| Crystal | Symmetry | Theory | Remark | ΔEf [eV atom⁻¹] |
|---|---|---|---|---|
| VTiNb2O8 | No. 8 | PBEsol | - | -2.72 |
| Sc2ZnSiO6 | P21/c | WC | doubtful: it includes the strain energy of another functional's geometry | -2.91 |
| LiSbWO6 | No. 74 | PBEsol | - | -1.85 |
| Nb2TaC3 | No. 71 | PET-MAD-S 1.6 (machine-learned potential) | - | -0.71 |
| SnZrTe4 | No. 164 | rVV10 | - | -0.44 |
| NbLaBa2O6 | No. 12 | AM05 | - | -3.13 |
| SbNbO4 | No. 65 | WC | doubtful: it includes the strain energy of another functional's geometry | -2.00 |
| AlLuP2 | No. 156 | PET-OMAD-S (machine-learned potential) | - | -0.66 |
| GaCu2N2I | No. 119 | BLYP | - | 0.34 |
| ScYCaTe2Se2 | No. 10 | PBE | doubtful: it includes the strain energy of another functional's geometry | -1.62 |
| Ni2Pt3Co2Pd | No. 99 | MACE-MPA-0 (machine-learned potential) | - | -0.06 |
| ScGaO3 | I4/mcm | PBE | - | -2.35 |